Simulation summary

compound & symmetry & case & method & remark & electron effective mass m* [m_e] & experiment \\
\hline
MoSSe & P-6m2 & biaxially strained by +2.4% in the (0001) plane & DFT (LDA) & doubtful: the gap is so narrow that the bands may be inverted & 0.57 & - \\
NaMgAlO$_3$ & C2/c & - & DFT-r2SCAN & - & 0.37 & - \\
Li$_2$Co$_3$NbO$_8$ & P6$_3$mc & ε = +2.4% along [11-20], all other strain components zero & DFT-PBE & doubtful & 4.48 & - \\
ordered In$_{0.75}$Ga$_{0.25}$P & P3m1 & - & DFT-PBEsol & - & 0.07 & - \\
delafossite copper indium oxide & - & - & WC & doubtful: the gap is so narrow that the bands may be inverted & 0.46 & - \\
GaNbC$_2$ & P6$_3$mc & biaxially strained by -1.5% in the (11-20) plane & LAK & - & 0.30 & - \\
InGa3Se3S & P3m1 & +1% biaxial strain in the (0001) plane & DFT-PBEsol & - & 0.10 & - \\
LiBiCr$_4$O$_8$ & I-4m2 & +3.6% uniaxial deformation along [100] & DFT-PBEsol & - & 0.79 & - \\
GeSi2N4 & Pm & +1.5% biaxial strain in the (001) plane & GFN1-xTB (tight binding) & - & 0.84 & - \\
magnesium metasilicate (MgSiO$_3$) & C2/m & under biaxial strain of +4.5% in the (001) plane, other dimensions fixed & DFT-PBEsol & - & 0.42 & - \\
Bi$_2$Te$_2$Se & - & sheet, biaxially strained in plane by -0.8% & WC & - & 0.09 & - \\
27R-silicon carbide & - & - & DFT-PBEsol & - & 0.39 & SiC (α, wurtzite, P63mc): electron mass 0.6 m_e \\
NaScSe2O6 & Pnma & +6.75% shear strain between [010] and [100] & DFT-PBEsol & doubtful & 2.08 & - \\
HfO2 & Pca21 & +1% biaxial strain in the (001) plane & DFT (LDA) & - & 1.77 & - \\
Zn$_2$HfGeO$_6$ & R3 & - & revPBE & - & 0.31 & - \\
Li$_2$CdSiTe$_4$ & I-4 & shear strain of +2.25% between the [100] and [001] directions & DFT-PBE & doubtful & 0.61 & - \\